Computed values

Mg5Zn intermetallic in P-6m2, #187, (11-20) surface plane, d_slab = 9.4 Å
functional: PET-OMat-S (machine-learned potential)
surface energy: 0.64 J m⁻²

Nb8Mn in I4/mmm, (100) surface, 4.8 Å film
functional: DFT (PBEsol)
surface energy: 2.58 J m⁻²